Calculations on the V_Te[0] defect (site 1 of 5) in trigonal Pt5S2Se3Te5 (P3m1, No. 156) (60-atom cell) with rVV10 yield a density of electronic states g(E) within roughly 0.4 eV on either side of the Fermi level of 0.354 states/eV per atom. Calculations on orthorhombic LaRu2AlO6 (Pmn21, No. 31) with PBEsol yield a density of electronic states g(E) within roughly 0.4 eV on either side of the Fermi level of 0.611 states/eV per atom, a Voigt–Reuss–Hill shear modulus of 71.11 GPa, an aggregate Young's modulus Y (VRH) of 192.4 GPa, a Hill-averaged Poisson ratio of 0.353, a polycrystalline longitudinal elastic wave velocity v_l of 6.619 km/s and a transverse wave speed c_T in a polycrystalline solid of 3.153 km/s. With LDA, we obtain for TaNbRu6 (P4/mmm) a density of electronic states g(E) within roughly 0.4 eV on either side of the Fermi level of 1.118 states/eV per atom. Calculations on the V_La[0] defect in rhombohedral MgLa2MoO6 (R-3, No. 148) (30-atom cell) with LDA yield a density of electronic states g(E) within roughly 0.4 eV on either side of the Fermi level of 0.542 states/eV per atom, a total spin magnetic moment of the cell of 0.000 μB and a maximum site-projected spin moment of 0.000 μB. Calculations on the C_B defect in trigonal YNi3AuB (P-31m, No. 162) (1 in 6) with HSE06 yield a density of electronic states g(E) within roughly 0.4 eV on either side of the Fermi level of 0.333 states/eV per atom. With r2SCAN, we obtain for rhombohedral TiTaW2Mo4 (R-3m, No. 166) a density of electronic states g(E) within roughly 0.4 eV on either side of the Fermi level of 0.626 states/eV per atom. With HSE06, we obtain for monoclinic Y3Fe2Ge7 (P2/m, No. 10) a density of electronic states g(E) within roughly 0.4 eV on either side of the Fermi level of 0.435 states/eV per atom. Calculations on the Ni_Au defect in rhombohedral AuCu (R-3m, No. 166) (1 in 16) with HSE06 yield a density of electronic states g(E) within roughly 0.4 eV on either side of the Fermi level of 0.262 states/eV per atom.